{"formula": "Ru(0001) covered by a quarter monolayer of hcp-hollow O in a (2×2) structure", "case": "band of the antisymmetric Ru-O stretch of O bonded to three Ru and Ti (one mode per cell) at the reacting site after the step TiCl4 → TiCl3* + Cl*, supercell cross-section 1.0 nm²", "xc": "DFT-PBEsol", "remark": "such values missed their lab check in r2SCAN+rVV10; the product may have lower forms", "harmonic wavenumber [cm-1]": 331}
{"formula": "otherwise H-covered Si(110)", "case": "band of the symmetric B-Cl stretch of Cl bonded to B (mixed with the Si-B stretch of B bonded to two Cl and Si; the higher in wavenumber of 2 such; one mode per cell) at the reacting site after the step BCl3(g) → BCl2* + Cl* (at two bonded surface atoms (bare Si and bare Si)), 1.3 nm² cell", "xc": "rev-vdW-DF2", "remark": "the product may have lower forms", "harmonic wavenumber [cm-1]": 817}
{"formula": "α-cristobalite SiO2(101) surface with 4.9 single silanol groups per nm²", "case": "band of the O-H stretch of OH bonded to Hf (one mode per cell) at the reacting site after the step O-Hf(OMe)3* + H2O → O-Hf(OH)(OMe)2* + MeOH (earlier: Hf(OMe)4 monomer binds at O-H and loses OMe as MeOH), supercell cross-section 1.6 nm²", "xc": "rev-vdW-DF2", "remark": "such values missed their lab check in r2SCAN+rVV10; the product may have lower forms", "harmonic wavenumber [cm-1]": 3693}
{"formula": "hydroxylated m-HfO2(-111) surface (OH coverage: 2.3 nm⁻² terminal, 2.3 nm⁻² bridging)", "case": "band of the antisymmetric Mo-F stretch of F bonded to Mo (one mode per cell) at the reacting site before the step O-MoF5* + H2O → O-MoF4(OH)* + HF (earlier: MoF6 binds at O-H and loses F as HF), supercell cross-section 1.3 nm²", "xc": "r2SCAN+rVV10", "remark": "such values missed their lab check in r2SCAN+rVV10; other bonds also changed, which the equation doesn't show", "harmonic wavenumber [cm-1]": 654, "harmonic wavenumber with D in place of H [cm-1]": 659}
{"formula": "wurtzite gallium mononitride", "case": "B-Mn pair (BGa–MnGa), charge +1, C1 symmetry, local vibrational mode: the 3rd highest of 10", "xc": "RPBE at r2SCAN's lattice", "remark": "may lie within the host's longitudinal optical band", "harmonic wavenumber [cm-1]": 747}
{"formula": "zincblende gallium monophosphide", "case": "O-H pair (O(P)–H(i)), charge 0, C3v symmetry, local vibrational mode: the 2nd highest of 4, shared by the defect's O and H, 2-fold degenerate", "xc": "PBEsol at r2SCAN's lattice", "remark": "the cell may be too small", "harmonic wavenumber (64-site cell, one k-point) [cm-1]": 497}
{"formula": "(0001) face of beta-Si3N4 carrying 6.0 NH2 sites and 6.0 NH sites per nm²", "case": "band of the symmetric N-H stretch of hydrogen-bonded NH2 bonded to Si (one mode per cell) at the reacting site after the step N-H* + RuCp2 → N-Ru(C5H5)* + CpH, supercell cross-section 1.5 nm²", "xc": "HSE06-D3(BJ)", "remark": "such values missed their lab check in r2SCAN+rVV10; the product may have lower forms", "harmonic wavenumber [cm-1]": 3517}